Simulation summary

SnZnS₂ (space group R3m), at 1 GPa by rVV10 (remark: without LO-TO splitting) => highest phonon wavenumber at q = 0 (without LO–TO splitting) 341 cm-1
InAl3As3Sb (space group P3m1) by DFT-PBEsol => average volume per atom 25.6 Å3/atom
ReOs (space group Pmma) by DFT-PBEsol => v_L (polycrystal) 5.891 km s⁻¹, isotropic aggregate V_S 3.393 km s⁻¹, Debye temperature derived from elastic moduli 463.2 K
GaAlSSe₂ (space group Cc), -1.5% biaxial strain in the (001) plane by PBE0-1/3 (remark: without LO-TO splitting) => highest phonon wavenumber at q = 0 (without LO–TO splitting) 497 cm-1
Ba₂LiMgAu₄Zn₄ (space group C2/m) by PET-OMat-S (machine-learned potential) (remark: without LO-TO splitting) => highest phonon wavenumber at q = 0 (without LO–TO splitting) 249 cm-1
Au₂ZnGeS₃Te (space group Cm) by optPBE-vdW => electronic DOS in a window of about ±0.2 eV centered on the Fermi energy 0.157 states/eV per atom
HfTaNbC3 (space group P3m1), +1.2% biaxial strain in the (11-20) plane by PET-MAD-S 1.6 (machine-learned potential) => average volume per atom 11.8 Å3/atom
CoPt8 (space group I4/mmm) by PBEsol+SOC => net spin moment 0.42 Bohr magnetons per atom
MoPt₂ (space group I4/mmm) by GAM (remark: without LO-TO splitting) => highest phonon wavenumber at q = 0 (without LO–TO splitting) 183 cm-1
CdHg₂BeS₄ (space group Cm) by MACE-MPA-0 (machine-learned potential) (remark: without LO-TO splitting) => highest phonon wavenumber at q = 0 (without LO–TO splitting) 485 cm-1
cooperite (PtS) by DFT (r2SCAN) (remark: without LO-TO splitting) => highest phonon wavenumber at q = 0 (without LO–TO splitting) 474 cm-1
LaPd2Cd (space group R-3m) by PET-OMat-S (machine-learned potential) => arithmetic mean of the Voigt and Reuss shear moduli 25.68 GPa, aggregate Young's modulus Y (VRH) 68.35 GPa, elastic stiffness coefficient c11 117.0 GPa, elastic stiffness coefficient c12 61.12 GPa, elastic stiffness coefficient c13 44.29 GPa, elastic stiffness coefficient c33 85.75 GPa
Mg₂HfTiN₄ (space group P2/m), +0.5% uniaxial strain along [001] by DFT-PBEsol => calculated direct band gap 0.612 eV
TaNbPt₂ (space group C2/m), +2.4% biaxial strain in the (001) plane by hybrid DFT (HSE06) (remark: without LO-TO splitting) => highest phonon wavenumber at q = 0 (without LO–TO splitting) 217 cm-1
SrBiAsO₆ (space group P312), +2.4% biaxial strain in the (0001) plane by r²SCAN+D3(BJ) => average volume per atom 14.4 Å3/atom
Ga₄NP₂Bi (space group R3m) by SevenNet-l3i5 (machine-learned potential) (remark: doubtful: it relaxed to a cell whose proportions differ from the given one's by over 8%) => E_form -0.09 eV atom⁻¹
Au₄PdIn (space group C2/m) by DFT (r2SCAN) => density 15.91 g/cm^3, ⟨d_NN⟩ 2.868 Å, lattice parameter along the a axis 5.078 Å, b-axis lattice constant 8.857 Å, c-axis length 5.003 Å, conventional-cell β 110.6 deg
rhombohedral Bi₂Se₃, -1.2% uniaxial strain along [11-20] by HSE06+D3(BJ) => lowest zone-centre optic mode frequency (negative when imaginary) 44.29 cm-1
CdGaBiTe (space group R3m) by DFT-PBEsol (remark: metallic, and in good metals electrons carry most of the heat; the lattice part leaves out scattering by electrons, so may be too high) => lowest zone-centre optic mode frequency (negative when imaginary) 28.22 cm-1, isotropic average of the lattice thermal conductivity tensor at 300 K 5.866 W/(m K), κ_L (⊥ c, 300 K) 5.853 W/(m K), c-axis lattice thermal conductivity at 300 K 5.891 W/(m K), isotopically pure lattice thermal conductivity κ_pure at 300 K, averaged over x, y and z 5.942 W/(m K)
Gd₃ScO (space group Pm-3m), -2.4% biaxial strain in the (001) plane by rMS-RPBEl (remark: not the ground state) => net spin moment 4.44 Bohr magnetons per atom
CsScS₂ (space group C2/c) by DFT-PBEsol => CBM effective mass 1.43 m_e
In₃Al₂NAs₄ (space group R3m) by hybrid DFT (HSE06) => calculated energy band gap 0.00 eV
LaPtSiN (space group P4/nmm) by DFT (r2SCAN) => electronic DOS in a window of about ±0.2 eV centered on the Fermi energy 0.385 states/eV per atom
NbNi6Ge (space group P-6m2) by SevenNet-l3i5 (machine-learned potential) => E_form -0.22 eV atom⁻¹
CdSnO₃ (space group C2/m) by vdW-DF-cx (remark: doubtful: it includes the strain energy of another functional's geometry) => E_form -1.48 eV atom⁻¹
Pt₅Ga (space group Cmmm) by DFT (r2SCAN) => lattice parameter along the a axis 3.951 Å, b-axis lattice constant 11.68 Å, c-axis length 3.916 Å, density 19.21 g/cm^3, ⟨d_NN⟩ 2.726 Å
Ti₂AgCu (space group P4mm), on the lattice of Hf2AgCu by hybrid DFT (HSE06) => electronic DOS in a window of about ±0.2 eV centered on the Fermi energy 0.535 states/eV per atom, mean Fermi speed 4.112 10⁵ m/s
MnFe2Rh (space group I4/mmm) by RPA@r²SCAN (remark: doubtful: it includes the strain energy of another functional's geometry) => E_form 0.13 eV atom⁻¹
Ag₂ZnSiS₂TeSe (space group Cm) by r²SCAN-L => E_form -0.40 eV atom⁻¹
GeSi₅ (space group P3m1), at 0.5 GPa by DFT (r2SCAN) => lowest zone-centre optic mode frequency (negative when imaginary) 90.50 cm-1, isotropic average of the lattice thermal conductivity tensor at 300 K 73.91 W/(m K), κ_L (⊥ c, 300 K) 83.48 W/(m K), c-axis lattice thermal conductivity at 300 K 54.77 W/(m K), isotopically pure lattice thermal conductivity κ_pure at 300 K, averaged over x, y and z 83.88 W/(m K)
Ti₂Rh₂Co₃Ni (space group Fmmm), +1.2% uniaxial strain along [001] by DFT (r2SCAN) => lowest zone-centre optic mode frequency (negative when imaginary) 105.8 cm-1
ScInS2 (space group R-3m) by DFT-PBEsol => bulk modulus B_0 55 GPa